{"compound": "Al₂Co", "space_group": "P3̄m1", "system": "under an applied pressure of 2 GPa", "method": "DFT (PBEsol)", "magnetic moment [μB/atom]": 0.12}
{"compound": "GdO₃Y", "space_group": "P3m1", "system": "[11̄00] axis strained uniaxially by +2%", "method": "HSE06 hybrid DFT", "magnetic moment [μB/atom]": 1.40}
{"compound": "Bi₃MnO₆", "space_group": "P31c", "method": "PBE+U", "magnetic moment [μB/atom]": 0.40}
{"compound": "GdMn2Sb2", "space_group": "P-3m1", "method": "r2SCAN meta-GGA", "magnetic moment [μB/atom]": 3.17}
{"compound": "CoGeRuSi", "space_group": "Pmn2₁", "method": "vdW-DF-cx", "magnetic moment [μB/atom]": 0.10}
{"compound": "MoCrGe2S2", "space_group": "P2/m", "method": "DFT-LDA", "remark": "not the ground state", "magnetic moment [μB/atom]": 0.13}
{"compound": "Ca₇Fe₄Ge₁₃", "space_group": "P4/m", "method": "DFT (PBE)", "magnetic moment [μB/atom]": 0.21}
{"compound": "VSnS4", "space_group": "P2/m", "system": "+1.5% biaxial strain in the (100) plane", "method": "DFT-LDA", "remark": "not the ground state", "magnetic moment [μB/atom]": 0.00}